DFT results

At the r2SCAN+rVV10 level, the reaction Ca-O + H2 → Ca-H + H-O of one molecule with one Ca-O bond in CaMgSi2O6 (amorphous) (at one 2.47 Å bond picked as typical, with the attacked Ca bonded to 5 O, and the leaving O to 1 Si, 2 Mg and 1 Ca at angles of 92°, 97° and 117° to the bond, with the molecule beside it, before it reacts) (remark: a learned potential made the glass) shows a Ca(attacked)–O(leaving) distance of 2.47 Å, a distance between the attacked Ca and the attacking H of the molecule of 2.50 Å, a H···H distance (attacking atom of the molecule to transferred atom) of 0.75 Å and a d(O_leaving–H_transferred) of 3.46 Å.